DD-r2SCANH with spin-orbit coupling run on orthorhombic copper zinc silicon selenide finished: offset of the lowest direct gap above the band gap computed with DD-r²SCANH = 0.00 eV
DD-r2SCANH with spin-orbit coupling run on SrAlTaO5 in C2/c, #15 finished: offset of the lowest direct gap above the band gap computed with DD-r²SCANH = 0.09 eV
DD-r2SCANH run on Na2SiN2 in Ibam, #72 finished: offset of the lowest direct gap above the band gap computed with DD-r²SCANH = 0.33 eV
DD-r2SCANH with spin-orbit coupling run on Rb4Sr(O2)3 in P-6, #174 finished: offset of the lowest direct gap above the band gap computed with DD-r²SCANH = 0.11 eV
DD-r2SCANH with spin-orbit coupling run on Ba2LuNbO6 in C2/m, #12 finished: offset of the lowest direct gap above the band gap computed with DD-r²SCANH = 0.00 eV
DD-r2SCANH with spin-orbit coupling run on Sr2CoH5 in I4mm, #107 finished: offset of the lowest direct gap above the band gap computed with DD-r²SCANH = 0.11 eV
DD-r2SCANH with spin-orbit coupling run on RbBi2F7 in P-3m1 finished: offset of the lowest direct gap above the band gap computed with DD-r²SCANH = 0.26 eV
DD-r2SCANH with spin-orbit coupling run on cubic perovskite CsHgF3 finished: offset of the lowest direct gap above the band gap computed with DD-r²SCANH = 2.71 eV
DD-r2SCANH run on MgP2O6 (magnesium metaphosphate) in C2/c, #15 finished: offset of the lowest direct gap above the band gap computed with DD-r²SCANH = 0.16 eV
DD-r2SCANH with spin-orbit coupling run on RbBaBO3 in C2/m finished: offset of the lowest direct gap above the band gap computed with DD-r²SCANH = 0.05 eV
DD-r2SCANH with spin-orbit coupling run on SbSBr (antimony sulfide bromide) in Pnma, #62 finished: offset of the lowest direct gap above the band gap computed with DD-r²SCANH = 0.13 eV
DD-r2SCANH with spin-orbit coupling run on Te2S7 in C2, #5 finished: offset of the lowest direct gap above the band gap computed with DD-r²SCANH = 0.26 eV